Calculated properties

transition-state theory on PBEsol with r2SCAN+rVV10's prefactor run on single C atom adsorbed on Ta(100) (remark: the same calculation in r2SCAN+rVV10 missed its lab check on barriers) finished: hopping rate per path in the easiest direction at 25 °C = 1.4e-21 s⁻¹, hopping rate per path in the easiest direction at 100 °C = 9.2e-15 s⁻¹, hopping rate per path in the easiest direction at 250 °C = 5.4e-07 s⁻¹, hopping rate per path in the easiest direction at 400 °C = 0.011 s⁻¹